With transition-state theory on r²SCAN+rVV10 (no better than guessing on published processes), we obtain for the initial uptake of Hf(NO3)4 with no inhibitor on bare W(110) versus amorphous Si3N4 with surface densities of 4.3 nm⁻² NH2 and 4.3 nm⁻² NH (precursor at 10 Pa) (remark: this method missed its lab check on sticking probabilities; first steps on ideal surfaces, not a film's selectivity; one patch of a glass that a learned potential made; the slab has a lower form; this approach missed its lab check on selectivity; uptake on Si3N4 may be too high; uptake on W(110) may be too high) a log10 of the uptake rate on W(110) over that on Si3N4 (150 °C) of 0.0, a log10 of the uptake rate on W(110) over that on Si3N4 (250 °C) of 0.7 and a log10 of the uptake rate on W(110) over that on Si3N4 (350 °C) of 1.7.